Task: estimate the HSE06 hybrid DFT result for a (11-20)-oriented film of Al4IrNi2Rh (~8 Å slab cut parallel to the {110} planes of the cubic parent structure).
Answer: computed band gap 0.00 eV